Calculated properties

At the MS1 level, tetragonal MoCoCu2 [P4/mmm] shows a net moment of 0.39 μB per atom.
At the LDA level, tetragonal MnFePtNi [P4mm] (remark: not the ground state) shows a net moment of 1.83 μB per atom.
At the HISS level, trigonal Co2Ga2Se5 [P-3m1] (at p = 3 GPa) shows a net moment of 0.22 μB per atom.
At the r2SCAN level, hexagonal ZrCo7 [P-6m2] shows a net moment of 1.22 μB per atom.
According to LDA, HfFeHg4 [F-43m] has a net moment of 0.32 μB per atom.
At the WC level, NiPd5Cd2 [I4/mmm] shows a net moment of 0.14 μB per atom.
According to r2SCAN+rVV10, orthorhombic Nb2WVS8 [Cmmm] has a net moment of 0.15 μB per atom.
At the LDA+SOC level, hexagonal NiCrSb2 [P63/mmc] (in the unit cell of NiWSb2) shows a net moment of 0.60 μB per atom.
According to M06-SX, monoclinic AgP2VS6 [P2/c] has a net moment of 0.20 μB per atom.
According to MS0, Fe3C [P6322] (-2.25% biaxial strain in the (0001) plane) has a net moment of 1.58 μB per atom. As measured, unstrained Fe3C (cementite, Pnma) has a saturation moment per atom of 1.2 μB (291 K, average per Fe atom at 18 C).
According to HSE06, FePtSi [P63/mmc] has a net moment of 1.11 μB per atom.
According to HSE06, ZrNbV2N4 [P4/mmm] has a net moment of 0.46 μB per atom.